Task: estimate the PBEsol result for MoRu2Ag [P4/mmm].
Answer: Θ_D (elastic) 367.4 K

Task: estimate the SCAN result for In2Ga2TeSeS2 [No. 8] (remark: doubtful: it includes the strain energy of another functional's geometry).
Answer: formation energy from the elements -0.57 eV atom⁻¹

Task: estimate the r2SCAN result for Be2HgZnTe4 [P3m1].
Answer: lowest zone-center optical phonon frequency (negative if imaginary) 22.66 cm^-1

Task: estimate the r2SCAN result for InAl2GaAs2Sb2 [No. 6].
Answer: lattice parameter a 6.984 Å, b 4.255 Å, unit-cell edge length c 7.350 Å, ρ 4.803 g/cc, mean nearest-neighbor separation 2.538 Å and β (conventional cell) 90.07 degrees

Q: What does HSE12 give for K2Au2SeS [No. 26] (remark: doubtful: it includes the strain energy of another functional's geometry)?
A: The E_mix (ref. KAuS and KAuSe, both Pnma) is -0.033 meV per atom.

Task: estimate the HSE06 result for Ti2GaGe3 [No. 38] (+2.4% equibiaxial strain in (001)).
Answer: volume per atom 16.2 Å^3/atom

Task: estimate the r2SCAN+D3(BJ) result for 2H-WS2 (3 GPa).
Answer: relative volume change -4.852 %

Q: What does r2SCAN give for ordered Li3As0.5Sb0.5 [No. 187]?
A: The volume per atom is 17.8 Å^3/atom.

Task: estimate the r2SCAN result for HgZn3SeTeS2 [Pmm2].
Answer: Γ-point frequency of the computational cell's topmost phonon branch 306.8 cm^-1 and E_mix (ref. HgZn3SeTe3 and HgZn3SeS3, both Pmm2) 19.90 meV per atom

Task: estimate the MACE-MPA-0 (machine-learned potential) result for Ta2WNbC4 [No. 65].
Answer: bulk modulus 384 GPa

Task: estimate the RPA@r2SCAN result for TiAl2 [No. 191] (remark: doubtful: it includes the strain energy of another functional's geometry).
Answer: formation energy from the elements -0.31 eV atom⁻¹

Task: estimate the PBEsol result for MgCd2S3 [P-3m1] (+4.5% biaxial strain in the (0001) plane, other dimensions held).
Answer: E(ε) − E(0) 40.84 meV per atom and ⟨σ_∥⟩ (tension positive) 6.955 GPa